Computed values

Task: estimate the LDA result for gallium mononitride (biaxially strained by +3% in the (112̄0) plane).
Answer: energy relative to the unstrained cell 24.76 meV/atom and mean in-plane stress, positive in tension 11.76 GPa

Task: estimate the PET-OMat-S (machine-learned potential) result for cesium potassium molybdenum fluoride (CsKMoF₆) in F4̄3m (under uniaxial strain of +2.4% in the [111] direction, other dimensions fixed).
Answer: energy relative to the unstrained cell -0.774 meV/atom and uniaxial stress, positive in tension -0.138 GPa